Computed values

MgO (Fm-3m), N on O's site next to a vacancy of Mg, charge -2, spin 1/2, about C4v symmetry, nucleus: Mg with 5 O at 2.07 to 2.11 Å and 1 N at 2.10 Å, 2.1 Å from the atom with the most spin by HSE06 (remark: the isotropic part lacks core polarization) → isotropic ²⁵Mg hyperfine coupling a -17.4 MHz, axial ²⁵Mg hyperfine coupling b (A∥ = a + 2b) -2.82 MHz